Computed values

When Ti4BiSb3 [R3] is calculated with MS2 (remark: doubtful: it includes the strain energy of another functional's geometry), the TiBi–TiSb mixing energy (P213 endmembers as reference) is 6.358 meV per atom.
We ran MS-PBEl on Ti2BiSb [No. 4] (remark: doubtful: it includes the strain energy of another functional's geometry) and found that its TiBi–TiSb mixing energy (P213 endmembers as reference) is 7.076 meV per atom.